DFT results

When Ge2SiN4 (Pm) is calculated with PBEsol (remark: doubtful), the hole effective mass (harmonic mean over directions) is 6.000 m_0.